Relaxed structures from a DFT study of SiMe3(NMe2) adsorbed on bare rutile GeO2(110)

They can include metastable forms and reference structures, such as a clean host or a free molecule. Learned potentials proposed many of the starting structures, and made any amorphous part.

A slab (C5Ge48H15NO96Si), relaxed in r2SCAN+rVV10 with the first 72 atoms held:
166
Lattice="10.6193 0 0 3.3333 10.0826 0 0 0 33" pbc="T T F"
O 6.471 0.84 5
O 8.796 2.521 5
O 11.121 4.201 5
O 2.828 5.881 5
O 5.153 7.562 5
O 7.479 9.242 5
Ge 5.308 0 6.067
Ge 7.633 1.681 6.067
Ge 9.959 3.361 6.067
Ge 12.284 5.041 6.067
Ge 3.99 6.722 6.067
Ge 6.316 8.402 6.067
O 8.778 0.096 6.162
O 4.163 1.584 6.163
O 11.103 1.776 6.162
O 6.489 3.264 6.163
O 2.809 3.457 6.162
O 8.814 4.944 6.163
O 5.135 5.137 6.162
O 11.139 6.625 6.163
O 7.46 6.818 6.162
O 2.846 8.305 6.163
O 9.786 8.498 6.162
O 5.171 9.986 6.163
Ge 10.618 0 6.459
Ge 2.324 1.68 6.459
Ge 4.649 3.361 6.459
Ge 6.975 5.041 6.459
Ge 9.3 6.722 6.459
Ge 11.626 8.402 6.459
O 6.47 0.84 7.44
O 8.796 2.52 7.44
O 11.121 4.2 7.44
O 2.827 5.881 7.44
O 5.153 7.561 7.44
O 7.478 9.242 7.44
O 10.617 0 8.256
O 2.323 1.68 8.256
O 4.649 3.361 8.256
O 6.974 5.041 8.256
O 9.299 6.722 8.256
O 11.625 8.402 8.256
Ge 6.47 0.84 9.282
Ge 8.795 2.52 9.282
Ge 11.121 4.2 9.282
Ge 2.827 5.881 9.282
Ge 5.152 7.561 9.282
Ge 7.478 9.242 9.282
O 8.347 0.692 9.391
O 4.593 0.988 9.39
O 10.672 2.372 9.391
O 6.918 2.668 9.39
O 2.378 4.053 9.391
O 9.244 4.349 9.39
O 4.704 5.733 9.391
O 11.569 6.029 9.39
O 7.029 7.413 9.391
O 3.276 7.71 9.39
O 9.355 9.094 9.391
O 5.601 9.39 9.39
Ge 1.161 0.84 9.512
Ge 3.486 2.52 9.512
Ge 5.811 4.201 9.512
Ge 8.137 5.881 9.512
Ge 10.462 7.562 9.512
Ge 12.788 9.242 9.512
O 10.617 -0.001 10.677
O 2.323 1.68 10.677
O 4.649 3.36 10.677
O 6.974 5.041 10.677
O 9.3 6.721 10.677
O 11.625 8.402 10.677
O 6.467 0.833 11.24
O 8.797 2.517 11.241
O 11.13 4.203 11.239
O 2.854 5.895 11.27
O 5.153 7.557 11.271
O 7.457 9.221 11.262
Ge 7.629 1.675 12.401
Ge 9.964 3.362 12.396
Ge 1.683 5.053 12.397
Ge 8.625 10.069 12.388
O 8.736 0.149 12.537
O 4.198 1.532 12.528
O 11.065 1.832 12.535
O 6.528 3.203 12.525
O 2.775 3.506 12.542
O 8.856 4.887 12.525
O 5.106 5.175 12.549
O 11.179 6.575 12.531
Ge 4.026 6.745 12.497
O 7.433 6.857 12.549
O 2.874 8.263 12.539
Ge 6.279 8.372 12.489
O 9.75 8.546 12.54
O 5.203 9.943 12.536
Ge 2.324 1.677 12.627
Ge 4.651 3.358 12.629
Ge 6.974 5.039 12.63
Ge 9.302 6.717 12.628
Ge 11.628 8.4 12.632
Ge 3.335 10.077 12.631
O 11.123 4.209 13.649
O 6.458 0.836 13.655
O 8.793 2.521 13.654
O 2.825 5.886 13.688
O 7.48 9.251 13.668
O 5.151 7.562 13.766
O 2.332 1.665 14.479
O 4.656 3.343 14.48
O 6.991 5.011 14.471
O 9.317 6.709 14.477
O 11.632 8.389 14.486
O 3.333 10.08 14.47
Ge 6.464 0.833 15.44
Ge 8.796 2.512 15.437
Ge 11.126 4.201 15.433
Ge 7.477 9.233 15.442
Ge 2.835 5.886 15.473
O 8.299 0.737 15.729
O 10.638 2.427 15.725
O 2.341 4.09 15.721
O 7.039 7.459 15.736
Ge 1.157 0.849 15.806
O 4.633 0.928 15.768
Ge 3.483 2.51 15.843
O 6.958 2.608 15.762
Ge 5.808 4.185 15.808
O 9.286 4.287 15.751
O 4.656 5.747 15.802
Ge 8.155 5.87 15.797
O 11.608 5.969 15.759
O 3.302 7.649 15.84
O 9.32 9.139 15.758
Ge 12.778 9.236 15.814
O 5.667 9.356 15.815
Ge 5.178 7.543 15.929
Ge 10.466 7.553 15.854
O 10.565 0.06 16.874
O 2.301 1.693 16.92
O 4.655 3.342 16.917
O 6.98 5.035 16.884
O 9.312 6.689 16.918
O 11.62 8.412 16.928
H 2.972 5.016 17.808
H 2.315 6.7 18.054
H 7.329 8.391 18.143
H 5.333 9.711 18.142
N 5.355 7.578 18.167
H 7.265 6.617 18.258
C 2.846 5.853 18.499
C 6.796 7.539 18.567
H 3.793 8.98 18.599
H 5.924 4.304 18.73
C 4.869 8.898 18.69
Si 4.487 6.299 19.238
H 2.202 5.474 19.298
C 5.558 4.833 19.602
H 6.856 7.635 19.655
H 5.165 8.986 19.735
H 4.934 4.142 20.179
H 6.407 5.114 20.229
C 4.146 7.083 20.905
H 3.399 7.876 20.877
H 5.038 7.463 21.406
H 3.75 6.277 21.53

A slab (C5Ge48H15NO96Si), relaxed in r2SCAN+rVV10 with the first 72 atoms held:
166
Lattice="10.6193 0 0 3.3333 10.0826 0 0 0 33" pbc="T T F"
O 6.471 0.84 5
O 8.796 2.521 5
O 11.121 4.201 5
O 2.828 5.881 5
O 5.153 7.562 5
O 7.479 9.242 5
Ge 5.308 0 6.067
Ge 7.633 1.681 6.067
Ge 9.959 3.361 6.067
Ge 12.284 5.041 6.067
Ge 3.99 6.722 6.067
Ge 6.316 8.402 6.067
O 8.778 0.096 6.162
O 4.163 1.584 6.163
O 11.103 1.776 6.162
O 6.489 3.264 6.163
O 2.809 3.457 6.162
O 8.814 4.944 6.163
O 5.135 5.137 6.162
O 11.139 6.625 6.163
O 7.46 6.818 6.162
O 2.846 8.305 6.163
O 9.786 8.498 6.162
O 5.171 9.986 6.163
Ge 10.618 0 6.459
Ge 2.324 1.68 6.459
Ge 4.649 3.361 6.459
Ge 6.975 5.041 6.459
Ge 9.3 6.722 6.459
Ge 11.626 8.402 6.459
O 6.47 0.84 7.44
O 8.796 2.52 7.44
O 11.121 4.2 7.44
O 2.827 5.881 7.44
O 5.153 7.561 7.44
O 7.478 9.242 7.44
O 10.617 0 8.256
O 2.323 1.68 8.256
O 4.649 3.361 8.256
O 6.974 5.041 8.256
O 9.299 6.722 8.256
O 11.625 8.402 8.256
Ge 6.47 0.84 9.282
Ge 8.795 2.52 9.282
Ge 11.121 4.2 9.282
Ge 2.827 5.881 9.282
Ge 5.152 7.561 9.282
Ge 7.478 9.242 9.282
O 8.347 0.692 9.391
O 4.593 0.988 9.39
O 10.672 2.372 9.391
O 6.918 2.668 9.39
O 2.378 4.053 9.391
O 9.244 4.349 9.39
O 4.704 5.733 9.391
O 11.569 6.029 9.39
O 7.029 7.413 9.391
O 3.276 7.71 9.39
O 9.355 9.094 9.391
O 5.601 9.39 9.39
Ge 1.161 0.84 9.512
Ge 3.486 2.52 9.512
Ge 5.811 4.201 9.512
Ge 8.137 5.881 9.512
Ge 10.462 7.562 9.512
Ge 12.788 9.242 9.512
O 10.617 -0.001 10.677
O 2.323 1.68 10.677
O 4.649 3.36 10.677
O 6.974 5.041 10.677
O 9.3 6.721 10.677
O 11.625 8.402 10.677
O 6.469 0.839 11.245
O 8.804 2.528 11.248
O 5.151 7.561 11.244
O 7.478 9.242 11.248
O 11.123 4.202 11.268
O 2.817 5.875 11.252
Ge 5.307 0 12.411
Ge 7.635 1.683 12.396
Ge 9.968 3.367 12.44
Ge 12.276 5.036 12.449
Ge 3.985 6.718 12.403
Ge 6.314 8.401 12.407
O 8.74 0.148 12.529
O 4.201 1.531 12.533
O 11.067 1.825 12.541
O 6.524 3.213 12.53
O 2.775 3.505 12.544
O 8.848 4.896 12.543
O 5.098 5.188 12.533
O 11.173 6.578 12.546
O 7.423 6.87 12.533
O 2.881 8.255 12.532
O 9.746 8.551 12.533
O 5.208 9.934 12.532
Ge 2.323 1.68 12.64
Ge 4.65 3.361 12.64
Ge 6.973 5.041 12.64
Ge 9.299 6.721 12.641
Ge 11.624 8.404 12.638
Ge 13.95 10.081 12.637
O 6.468 0.839 13.664
O 8.779 2.512 13.654
O 11.119 4.199 13.72
O 2.841 5.889 13.665
O 5.159 7.563 13.66
O 7.477 9.242 13.668
O 2.331 1.669 14.481
O 4.663 3.352 14.486
O 6.964 5.045 14.485
O 9.29 6.731 14.486
O 11.617 8.421 14.481
O 3.331 10.072 14.481
Ge 8.781 2.512 15.439
Ge 6.463 0.836 15.456
Ge 2.84 5.891 15.463
Ge 5.16 7.567 15.451
Ge 7.477 9.242 15.459
Ge 11.122 4.196 15.579
O 10.603 2.383 15.708
O 2.384 4.119 15.719
O 9.239 4.278 15.733
O 11.629 6.011 15.712
O 3.325 7.674 15.729
O 8.298 0.737 15.763
Ge 1.146 0.844 15.836
O 4.626 0.935 15.771
Ge 3.482 2.533 15.835
O 6.945 2.609 15.763
O 4.68 5.796 15.752
Ge 8.136 5.868 15.843
O 6.997 7.468 15.768
Ge 10.471 7.555 15.831
O 9.314 9.142 15.77
Ge 12.788 9.243 15.848
O 5.641 9.342 15.767
Ge 5.811 4.203 15.856
O 2.3 1.709 16.911
O 4.644 3.361 16.931
O 6.971 5.044 16.933
O 9.32 6.697 16.919
O 11.626 8.397 16.924
O 13.95 10.079 16.929
H 11.17 4.147 17.44
H 2.332 6.583 17.847
H 3.475 5.234 18.269
H 10.133 3.115 18.442
C 10.656 4.071 18.522
H 9.977 4.923 18.506
C 2.928 6.108 18.635
H 3.657 6.858 18.954
H 2.623 2.815 19.12
H 10.482 7.075 19.184
H 1.113 2.01 19.525
N 11.596 4.105 19.539
C 1.735 2.875 19.759
Si 12.345 5.647 19.992
C 11.005 6.924 20.131
H 11.448 7.886 20.404
H 2.044 2.818 20.802
H 10.272 6.658 20.896
H 3.476 4.712 21.493
C 2.616 5.376 21.604
H 2.99 6.333 21.975
H 1.955 4.959 22.366

A slab (C5Ge48H15NO96Si), relaxed in r2SCAN+rVV10 with the first 72 atoms held:
166
Lattice="10.6193 0 0 3.3333 10.0826 0 0 0 33" pbc="T T F"
O 6.471 0.84 5
O 8.796 2.521 5
O 11.121 4.201 5
O 2.828 5.881 5
O 5.153 7.562 5
O 7.479 9.242 5
Ge 5.308 0 6.067
Ge 7.633 1.681 6.067
Ge 9.959 3.361 6.067
Ge 12.284 5.041 6.067
Ge 3.99 6.722 6.067
Ge 6.316 8.402 6.067
O 8.778 0.096 6.162
O 4.163 1.584 6.163
O 11.103 1.776 6.162
O 6.489 3.264 6.163
O 2.809 3.457 6.162
O 8.814 4.944 6.163
O 5.135 5.137 6.162
O 11.139 6.625 6.163
O 7.46 6.818 6.162
O 2.846 8.305 6.163
O 9.786 8.498 6.162
O 5.171 9.986 6.163
Ge 10.618 0 6.459
Ge 2.324 1.68 6.459
Ge 4.649 3.361 6.459
Ge 6.975 5.041 6.459
Ge 9.3 6.722 6.459
Ge 11.626 8.402 6.459
O 6.47 0.84 7.44
O 8.796 2.52 7.44
O 11.121 4.2 7.44
O 2.827 5.881 7.44
O 5.153 7.561 7.44
O 7.478 9.242 7.44
O 10.617 0 8.256
O 2.323 1.68 8.256
O 4.649 3.361 8.256
O 6.974 5.041 8.256
O 9.299 6.722 8.256
O 11.625 8.402 8.256
Ge 6.47 0.84 9.282
Ge 8.795 2.52 9.282
Ge 11.121 4.2 9.282
Ge 2.827 5.881 9.282
Ge 5.152 7.561 9.282
Ge 7.478 9.242 9.282
O 8.347 0.692 9.391
O 4.593 0.988 9.39
O 10.672 2.372 9.391
O 6.918 2.668 9.39
O 2.378 4.053 9.391
O 9.244 4.349 9.39
O 4.704 5.733 9.391
O 11.569 6.029 9.39
O 7.029 7.413 9.391
O 3.276 7.71 9.39
O 9.355 9.094 9.391
O 5.601 9.39 9.39
Ge 1.161 0.84 9.512
Ge 3.486 2.52 9.512
Ge 5.811 4.201 9.512
Ge 8.137 5.881 9.512
Ge 10.462 7.562 9.512
Ge 12.788 9.242 9.512
O 10.617 -0.001 10.677
O 2.323 1.68 10.677
O 4.649 3.36 10.677
O 6.974 5.041 10.677
O 9.3 6.721 10.677
O 11.625 8.402 10.677
O 6.461 0.848 11.245
O 8.79 2.528 11.249
O 11.116 4.212 11.246
O 5.151 7.563 11.24
O 2.853 5.899 11.261
O 7.452 9.223 11.261
Ge 7.631 1.677 12.411
Ge 9.962 3.361 12.411
Ge 1.681 5.055 12.39
Ge 8.622 10.071 12.39
O 8.733 0.156 12.53
O 4.196 1.535 12.537
O 11.06 1.837 12.53
O 2.771 3.508 12.522
O 11.175 6.578 12.537
Ge 4.029 6.759 12.483
O 2.866 8.271 12.549
Ge 6.267 8.377 12.483
O 9.749 8.551 12.522
O 5.196 9.955 12.549
Ge 10.616 0.001 12.645
Ge 2.318 1.684 12.634
O 6.532 3.217 12.562
Ge 4.644 3.361 12.614
O 8.844 4.888 12.562
Ge 6.969 5.048 12.637
O 5.114 5.174 12.553
Ge 9.3 6.725 12.614
O 7.431 6.849 12.553
Ge 11.622 8.408 12.634
O 6.465 0.836 13.66
O 8.798 2.517 13.671
O 11.126 4.205 13.661
O 2.826 5.865 13.66
O 5.155 7.559 13.711
O 7.493 9.239 13.66
O 10.588 0.04 14.491
O 2.309 1.707 14.486
O 4.627 3.358 14.464
O 9.309 6.741 14.464
O 11.604 8.424 14.486
O 6.97 5.046 14.558
Ge 6.46 0.845 15.447
Ge 11.119 4.212 15.447
Ge 2.836 5.888 15.437
Ge 7.469 9.236 15.437
Ge 8.793 2.524 15.458
O 4.628 0.943 15.749
O 6.94 2.645 15.737
O 9.259 4.321 15.738
O 11.601 5.982 15.749
O 3.265 7.641 15.716
O 5.67 9.379 15.716
Ge 1.17 0.828 15.836
O 8.292 0.762 15.786
O 10.623 2.446 15.786
Ge 3.46 2.51 15.849
O 2.336 4.111 15.769
Ge 5.743 4.188 15.761
O 4.656 5.749 15.779
Ge 8.17 5.942 15.762
O 7.029 7.464 15.778
Ge 10.48 7.583 15.849
O 9.313 9.152 15.768
Ge 12.796 9.229 15.836
Ge 5.14 7.579 16.063
O 2.302 1.692 16.936
O 4.656 3.339 16.906
O 9.318 6.707 16.906
O 11.619 8.425 16.936
O 3.348 10.058 16.918
O 6.993 5.014 16.995
N 5.169 7.539 17.901
H 7.928 2.194 18.201
H 9.376 3.237 18.203
H 3.469 6.316 18.165
H 6.859 8.777 18.163
H 3.161 8.04 18.489
H 5.316 9.602 18.491
Si 7.3 4.588 18.642
C 3.904 7.238 18.563
C 5.848 8.648 18.563
C 8.395 3.072 18.656
H 5.289 3.238 19.201
H 9.201 6.089 19.198
H 4.954 4.957 19.336
H 7.664 6.925 19.359
C 5.71 4.193 19.508
C 8.167 5.972 19.513
H 4.107 7.054 19.623
H 5.963 8.398 19.623
H 8.592 2.798 19.698
H 5.922 4.161 20.581
H 8.145 5.747 20.584
